DFT results

At the r²SCAN level, Ta4Pd3Au in Pm (+1% biaxial strain in the (100) plane) shows an electronic density of states near the Fermi level (within about 0.2 eV) of 0.606 states/eV per atom.
According to TPSS, V₃ZrHf₂N₆ in P-62m, No. 189 has an average volume per atom of 10 Å³/atom.
According to vdW-DF, MnNiSrGe₂ in I-4m2, No. 119 (remark: doubtful: it includes the strain energy of another functional's geometry) has a heat of formation of -0.4 eV/atom.
According to LDA, NaBrF₂ in R-3m, No. 166 (at 10 gigapascals) has a m_e* of 0.69 m₀.